* 4H-carborundum, vacancy–P complex (v_{Si}–P_{Si}), hk configuration on the Si sublattice, M = 2 μB (q = +1) and 3 μB (q = 0), metastable geometry in the +1 charge state: DD-r²SCAN (remark: the same atoms are lower as another defect; may be a broken-symmetry spin state; the spin is unsure) (+/0) defect level above the top of the valence band 0.96 eV, (+/0) defect level below the bottom of the conduction band 2.54 eV
* monoclinic InAl7N8 (Cm, monoclinic), Sr at the Al position, chemically ordered alloy, 2a site, 4 N neighbors, mean bond length 1.91 Å: hybrid DFT (HSE06) (remark: the host's gap may be too narrow; not checked against measurements) (+/0) defect level above the top of the valence band 0.50 eV, (+/0) defect level below the bottom of the conduction band 4.04 eV, (0/−) defect level above the top of the valence band 1.09 eV, (0/−) defect level below the bottom of the conduction band 3.45 eV
* low quartz (silicon(IV) oxide), Sn–Ga complex (Sn_{Si}–Ga_{Si}), lowest-energy configuration for each charge state: DD-r²SCAN (remark: the pair may not be bound; not checked against measurements) (0/−) defect level above the top of the valence band 3.41 eV, rate of change with pressure of ET − EV for the (0/-1) level 25 meV/GPa, ∂(E_CBM − ε(0/-1))/∂P 104 meV/GPa
* triclinic Ge4SeS3 (P-1, triclinic), Sb at the Ge position, ordered alloy, Wyckoff position 2i, coordinated by 3 S at an average distance of 2.44 Å: r²SCAN+rVV10 with HSE06 band edges (remark: this method missed its lab check) (+/−) defect level above the top of the valence band 1.18 eV, (+/−) defect level below the bottom of the conduction band 0.44 eV
* c-elemental silicon, Se–Ga complex (Se_{Si}–Ga_{Si}), overall spin moment 0 μB when the defect charge is +1, 1 μB when it is 0: DD-r²SCAN (+/0) defect level above the top of the valence band 0.89 eV, (+/0) defect level below the bottom of the conduction band 0.25 eV
* triclinic Ge4Se3S (P-1, triclinic), Ta at the Ge position, at the 2i position of the ordered alloy, a site surrounded by 1 S and 2 Se atoms at 2.53 Å on average: G0W0 from r²SCAN + r²SCAN+rVV10 relaxation energies (remark: spin-orbit coupling matters here, and is left out; less sure for a partly filled d or f shell; a charge may not be stable; not converged with the cell's size; not checked against measurements) (3+/2+) defect level above the top of the valence band 0.22 eV
* α-quartz GeO2 (P3121), Hf on Ge's site next to a vacancy of O, in its lowest form at each charge: DD-r²SCAN (remark: the pair may not be bound; its two charges lie on unlike sites or axes; not checked against measurements) (2+/0) defect level above the top of the valence band 4.58 eV, rate of change with pressure of ET − EV for the (+2/0) level 5 meV/GPa, ∂(E_CBM − ε(+2/0))/∂P 42 meV/GPa
* diamond-cubic germanium (Fd-3m, cubic), C–C complex (C_{Ge}–C_{Ge}), overall spin moment 0 μB when the defect charge is 0, 1 μB when it is -1: DD-r²SCAN (remark: the pair isn't bound at some charges) (0/−) defect level above the top of the valence band 0.36 eV, (0/−) defect level below the bottom of the conduction band 0.34 eV
* monoclinic zirconium oxide, Se at the O position, O site, CN = 3 (Zr), d_avg = 2.09 Å, M = 0 μB (q = 0), 1 μB (q = -1): DFT (r2SCAN) (remark: one charge would lose its carrier to a band; this method missed its lab check) (0/−) defect level above the top of the valence band 4.20 eV, (0/−) defect level below the bottom of the conduction band -0.05 eV
* β-trisilicon tetranitride, C–C complex (C_{Si}–C_{Si}), total magnetic moment 0 μB for q = 0 and 1 μB for q = -1, metastable configuration at q = 0: hybrid DFT (HSE06) (remark: one charge is never the lowest (negative U); the pair isn't bound at some charges) (0/−) defect level above the top of the valence band 2.95 eV, (0/−) defect level below the bottom of the conduction band 2.82 eV
* m-hafnium dioxide, Ta–Sn complex (Ta_{Hf}–Sn_{Hf}), overall spin moment 1 μB when the defect charge is -2, 2 μB when it is -3: DD-r²SCAN (remark: the pair isn't bound at some charges) (2−/3−) defect level above the top of the valence band 5.99 eV, (2−/3−) defect level below the bottom of the conduction band 0.59 eV
* zinc-blende BP (F-43m), Sc on B's site: hybrid DFT (HSE06) (remark: not converged with the cell's size; less sure for a partly filled d or f shell; a charge may not be stable) (2+/+) defect level above the top of the valence band 0.25 eV, (2+/+) defect level below the bottom of the conduction band 1.71 eV
* rhombohedral perovskite lanthanum aluminum oxide, Pd at the Al position: G0W0 from r²SCAN + r²SCAN relaxation energies (remark: less sure for a partly filled d or f shell; r2SCAN misplaces the host's 4f levels; the host's gap may be too narrow; not converged with the cell's size; not checked against measurements) (+/0) defect level above the top of the valence band 2.79 eV
* A-type lanthanum(III) oxide, Be at the La position: hybrid DFT (HSE06) (remark: r2SCAN misplaces the host's 4f levels; the host's gap may be too narrow; not checked against measurements) (3+/2+) defect level above the top of the valence band 0.47 eV, (3+/2+) defect level below the bottom of the conduction band 4.76 eV, (2+/+) defect level above the top of the valence band 0.94 eV, (2+/+) defect level below the bottom of the conduction band 4.30 eV, (+/−) defect level above the top of the valence band 1.41 eV, (+/−) defect level below the bottom of the conduction band 3.82 eV
* cubic Al4Sb3As (P-43m, cubic), interstitial Co, alloy with ordered site occupancies: r²SCAN+rVV10 with HSE06 band edges (remark: a lower state may be missing; spin-orbit coupling matters here, and is left out; less sure for a partly filled d or f shell) (+/0) defect level above the top of the valence band 1.38 eV, (+/0) defect level below the bottom of the conduction band 0.04 eV
* Co on W's site beside O on Se's site in free-standing monolayer 2H-WSe2: dielectric-dependent range-separated hybrid r²SCAN (remark: such values missed their lab check) (+/0) defect level above the top of the valence band 0.43 eV, (+/0) defect level below the bottom of the conduction band 2.15 eV, (+1/0) transition level referenced to vacuum -5.34 eV, (0/−) defect level above the top of the valence band 1.49 eV, (0/−) defect level below the bottom of the conduction band 1.09 eV, (0/-1) transition level referenced to vacuum -4.28 eV
* orthorhombic MgZnO2 (Pmc21, orthorhombic), interstitial Ru, alloy with ordered site occupancies: DD-RSH-CAM (remark: a lower state may be missing; less sure for a partly filled d or f shell; a charge may not be stable; the host's gap may be too wide; this method missed its lab check) (2+/+) defect level above the top of the valence band 4.44 eV, (2+/+) defect level below the bottom of the conduction band 1.29 eV, (+/0) defect level above the top of the valence band 4.63 eV, (+/0) defect level below the bottom of the conduction band 1.11 eV
* Sn_Mo + H adatom pair in a suspended 2H-MoS2 monolayer: hybrid DFT (HSE06) (remark: such values missed their lab check) (+/0) defect level above the top of the valence band 0.41 eV, (+/0) defect level below the bottom of the conduction band 1.81 eV, (+1/0) transition level referenced to vacuum -5.96 eV, (0/−) defect level above the top of the valence band 1.21 eV, (0/−) defect level below the bottom of the conduction band 1.01 eV, (0/-1) transition level referenced to vacuum -5.17 eV
* cubic diamond (carbon), vacancy–Mg complex (v_{C}–Mg_{C}), lowest-energy configuration for each charge state: hybrid DFT (HSE06) (remark: the spin is unsure) (0/−) defect level above the top of the valence band 2.36 eV, rate of change with pressure of ET − EV for the (0/-1) level 0 meV/GPa, ∂(E_CBM − ε(0/-1))/∂P 5 meV/GPa
* 2H-molybdenum(IV) telluride, interstitial Ni: hybrid DFT (HSE06) (remark: a lower state may be missing; less sure for a partly filled d or f shell; this method missed its lab check) (+/0) defect level above the top of the valence band 0.49 eV, (+/0) defect level below the bottom of the conduction band 0.71 eV
* zinc-blende ZnS (F-43m, cubic), interstitial Si: r²SCAN with HSE06 band edges (remark: a lower state may be missing; the guest may have taken a host atom's site; the host's gap may be too narrow) (2+/0) defect level above the top of the valence band 1.81 eV, (2+/0) defect level below the bottom of the conduction band 1.56 eV
* α-Al2O3 (R-3c), C on O's site, net spin 1 μB at charge +5 and 0 μB at charge +4, in a metastable form at charge +4: HISS (remark: it has rearranged away from the named sites; one charge is never the lowest (negative U); the same atoms are lower as another defect; an unsure charge correction; this method missed its lab check) (5+/4+) defect level above the top of the valence band 1.29 eV, (5+/4+) defect level below the bottom of the conduction band 8.16 eV
* w-aluminium nitride, Ti–O complex (Ti_{Al}–O_{N}), lowest-energy configuration for each charge state: DFT (r2SCAN) (remark: not checked against measurements) (0/−) defect level above the top of the valence band 4.61 eV, rate of change with pressure of ET − EV for the (0/-1) level 11 meV/GPa, ∂(E_CBM − ε(0/-1))/∂P 31 meV/GPa
* Ta3N5 (Cmcm), Ag on Ta's site, on the 8f site with 6 N neighbours at a mean 2.09 Å: hybrid DFT (HSE06) (remark: less sure for a partly filled d or f shell) (2+/3−) defect level above the top of the valence band 1.46 eV, (2+/3−) defect level below the bottom of the conduction band 0.81 eV, (3−/4−) defect level above the top of the valence band 1.70 eV, (3−/4−) defect level below the bottom of the conduction band 0.57 eV